First-principles data

Formula, Space group, System, Method, Remark, Result
Ni₃Te₂Se₄(201), C2/m, "top layer Te, then Ni and, on the other side, top layer Se, then Se", r²SCAN, -, γ_avg 0.35 J m-2; mean direction-averaged surface stress (tensile positive) 1.6 N/m
Y₂Mo₄O₁₅, P2₁/c, Mg substitutional on Y (Mg_Y), r²SCAN with HSE06 band edges, -, "ZPL (e⁻ capture at q = 0) 3.41 eV; reorganisation energy λ for electron capture by a centre of charge 0 1.32 eV; ⟨ħω⟩ (e⁻ capture, initial q = 0) 70 meV; lower bound on the Huang–Rhys factor S for electron capture in charge state 0 19.0; classical nonradiative multiphonon (NMP) barrier for electron capture in charge state 0 0.82 eV; emission peak energy for radiative electron capture in charge state 0 2.09 eV"
zinc-blende GaAs, F-43m, vacancy of As next to interstitial H, r²SCAN, v_As–H_i can rearrange into a lower defect; v_As can rearrange into a lower defect, binding energy of the complex (> 0 is attractive) for V_As• + Hᵢ• → (V_As–Hᵢ)•• 1.43 eV; binding energy of the complex (> 0 is attractive) for V_As′ + Hᵢ• → (V_As–Hᵢ)× 1.87 eV
Pb(PF6)2, P-4m2, -, HSE06, -, calculated single-layer band gap 8.10 eV
Ca3AgAl3Ge2, P-62m, "(10-10) surface, ending in Ca over Ge", r²SCAN, -, isotropic surface stress f (tensile positive) 0.9 N/m
Li8Ta2O9, P-1, "F on O's site, site 2i at 0.02 0.35 0.86", r²SCAN with HSE06 band edges, further charges may be stable, luminescence band width at 300 K for capture of a hole by the defect with charge 0 0.78 eV
sarabauite CaSb₁₀O₁₀S₆(001), -, "top layer O, then S", r²SCAN, -, surface energy 0.42 J m-2
β-Si₃N₄, -, complex formed by a Si monovacancy and a P substitutional on Si (V_Si–P_Si), HSE06, the host may rearrange around P_Si–v_Si(-1); the host may rearrange around P_Si–v_Si(-2); P_Si–v_Si can rearrange into a lower defect, (1−/2−) charge transition level above the VBM 2.76 eV; (1−/2−) charge transition level below the CBM 3.01 eV
monoclinic HfO₂, -, complex formed by a La substitutional on Hf and a La substitutional on Hf (La_Hf–La_Hf), HSE06, -, total magnetic moment in charge state -2 0 Bohr magnetons
BiSbTe₃, R3m, -, r²SCAN+rVV10 with HSE06 band edges, -, p-type Fermi-level pinning energy relative to the valence band maximum -0.22 eV; n-type doping limit (E_CBM − EF) 0.17 eV
cubic CaF₂, -, calcium divacancy (V_Ca–V_Ca), HSE06, v_Ca–v_Ca(-4) may not be converged, binding energy of the complex (> 0 is attractive) for V_Ca′′ + V_Ca′′ → (V_Ca–V_Ca)′′′′ -2.21 eV
tausonite (SrTiO₃), -, Cr substitutional on Sr (Cr_Sr), HSE06, "further charges may be stable; The perfect crystal gains by a distortion that a defect or a carrier set off in another calculation, so it is probably unstable at 0 K, and these numbers are for the undistorted form", (4+/3+) charge transition level above the VBM 0.01 eV; (4+/3+) charge transition level below the CBM 3.33 eV; (3+/1+) charge transition level above the VBM 1.08 eV; (3+/1+) charge transition level below the CBM 2.26 eV; (1+/0) charge transition level above the VBM 2.90 eV; donor ionization energy (1+/0) 0.44 eV